LiPt2Bi3 (P-4m2) by DFT (PBE) => formation energy -0.3 eV per atom
Ni5Be2H2 (P4/mmm) by r2SCAN meta-GGA (remark: the magnetic order is undecided) => largest atomic moment 0.49 μB, magnetisation 0.04 T, size of the spin polarisation at Fermi level 20 %, lead of parallel spins over the best other order 1 meV per magnetic atom
BaBr2 (P-6) by a fit to the RPA's screening (on r2SCAN's bands) => inverse range of the screening 1.23 Å⁻¹
CaBi2 (Cmcm) by r2SCAN+rVV10 => share of sunlight that a flat surface absorbs 35 %, plasmonic quality −ε1/ε2 at 633 nm 0.29, reflectance at 633 nm 61 %, transmittance of daylight through a film 10 nm thick 26 %, contrast of the reflectance between polarisations at 633 nm 13 points
K2Si2O5 (P63), gap: G0W0 by G0W0@r2SCAN => calculated least direct gap by G0W0, before the exciton 7.79 eV
BaH2S2 (R-3m) by r2SCAN meta-GGA => calculated band gap 3.5 eV
Hg2AsCl (Pmma) by DD-r2SCANH with spin-orbit coupling => calculated band gap 1.4 eV
ThIrC (P42/mmc) by r2SCAN meta-GGA => formation energy -0.6 eV per atom
BaNb2O5 (I41/amd), wavelength: 633, thickness: 10 by PBEsol, from the optical spectrum => plasma energy of the free electrons 4.31 eV
BaSb3 (Pm-3m) by r2SCAN+rVV10, from the optical spectrum => plasma energy of the free electrons 6.57 eV
LiY3SiS7 (P63) by r2SCAN meta-GGA => formation energy -1.9 eV per atom
Li2SiN2 (I-42d) by r2SCAN meta-GGA (remark: without LO-TO splitting) => highest zone-center phonon 892 cm⁻¹
Ir4GaGe3 (Pm) by isotropic Eliashberg theory in PBEsol => superconducting temperature by isotropic Eliashberg theory 1.4 K
PdAg3 (Pm-3m) by DFT (PBEsol) => logarithmic mean energy of the phonons that couple 12.9 meV, product of λ and the phonons' mean square energy 25 meV²
Ti2BN (Cmcm) by r2SCAN meta-GGA => rise of pressure for each kelvin at fixed volume and 300 K by r2SCAN 4.24 MPa/K
BeScON (P3m1) by r2SCAN meta-GGA => formation energy -2.4 eV per atom
LiTi2N3 (Cmcm) by r2SCAN meta-GGA => volume 11 Å³ per atom
ZnSnN2 (Pmc21) by HSE06 hybrid DFT => magnetic moment 0.0 μB per atom
Mg2Pt4Si (P4/mmm) by r2SCAN meta-GGA => calculated band gap 0.0 eV
BaPd2Sn (P63/mmc) by DFT (PBEsol) => resistivity at 300 K of a square wire 8 nm wide 18.0 μΩ cm
TlScTe2 (P63/mmc) by r2SCAN+rVV10 => formation energy -1.1 eV per atom
SrOsH8 (Ccce) by r2SCAN+rVV10 => volume 9 Å³ per atom
CaPtAs (P-6m2) by r2SCAN meta-GGA => density 8.06 g/cm³, energy above competing phases 13 meV/atom, cohesive energy 4.68 eV/atom, states at Fermi level 0.41 per eV per atom
CaSO4 (I222) by r2SCAN meta-GGA => formation energy -2.4 eV per atom; vs experiment: CaSO4 (insoluble form, Cmcm): formation enthalpy = -1434.1 kJ/mol (298 K)